Calculated properties

Formula	Space group	Theory	Bulk modulus [GPa]
monoclinic N2 O1 S3	No. 9	r2SCAN+rVV10	12
triclinic Ca2 O7 V2	No. 2	r2SCAN meta-GGA	68